Q: What does r2SCAN give for CuCoZr2 (P2_1/m, no. 11)?
A: The zz component of the Co electric-field-gradient tensor in its principal axis system is 5.55 ×10²¹ V/m², the η_Q(Co) is 0.48, the absolute value of eQV_zz/h at the cobalt nucleus is 56.4 MHz, the maximum cobalt nuclear quadrupole resonance (NQR) frequency is 11.8 MHz, the zz component of the Cu electric-field-gradient tensor in its principal axis system is 3.66 ×10²¹ V/m² and the η_Q(Cu) is 0.27.

Q: What does HSE06 give for C5H10F2N2 (C2/c)?
A: The theoretical electronic band gap is 6.8 eV.